First-principles data

* InGa3Se4, 2D sheet: HSE06 (remark: doubtful) electron affinity (EA) 3.82 eV
* Ta2MoSi2 [P4/mbm]: PBEsol formation energy per atom -0.54 eV per atom
* HfNi2As2 [P-3m1], (11-20) slab, 7.9 Å thick film: r²SCAN+rVV10 calculated energy band gap 0.00 eV
* Au8In [I4/mmm]: SOGGA formation energy per atom -0.06 eV per atom
* SrHfO3 [Cmcm], Mg substituting for Sr (4-fold site), 1 in 8: HSE06 calculated largest gap near EF 5.731 eV, calculated E_LUMO − E_HOMO 5.731 eV [measured: undoped SrHfO3 (cubic perovskite, Pm-3m): band gap 6.1 eV]
* BaIrNiAs2 [I-4m2], (100) slab, 4.0 Å thick film: r²SCAN E_vac − EF 4.37 eV
* TeP2O6ClF [P3]: rev-vdW-DF2 (remark: doubtful: the cell and its end members may not have kept one structure) excess enthalpy over a mechanical mixture of P-3 TeP2O6F2 and P-3 TeP2O6Cl2 1.472 meV per atom
* Mg2Co3Ga [P63/mmc], (10-10) slab, 4.2 Å thick film: HSE06 net spin moment 1.00 μB per atom
* Zr3Pd4Sb4 [P1], neutral Pd vacancy (V_Pd) (site 3 of 4), simulation box of 33 atoms: HSE06 near-Fermi-level density of states (DOS, window half-width ≈ 0.4 eV) 0.235 states/eV per atom
* MnFeAu4Pd3 [Cm]: HSE03 calculated energy band gap 0.00 eV
* Sr2Pd [I4/mcm], (101) slab, 7.6 Å thick film: HSE12s (remark: doubtful: the cell's symmetry or starting geometry may have kept it from a lower structure) E_vac − EF 2.68 eV
* Ga2SnI6 [R3], sheet, 2 layers: HSE06+D3 ionisation energy 6.31 eV
* rutile MoO2 [P42/mnm], (110) surface, 6.9 Å film: SCAN+rVV10 (remark: doubtful: it includes the strain energy of another functional's geometry) surface energy 1.54 J/m²
* alpha-Sn [Fd3̄m, cubic], substitutional Re, on 1 of 32 sublattice sites: SCAN (remark: doubtful: it includes the strain energy of another functional's geometry) substitution energy 3.64 eV
* Rh2Te [P31m], neutral Te vacancy (V_Te) (site 2 of 2), 27-atom cell, Rh-rich growth conditions: PBEsol E_f 2.72 eV
* Pb8SeS5Te2 [Fmm2]: PET-OMat-S (machine-learned potential) formation energy per atom -0.48 eV per atom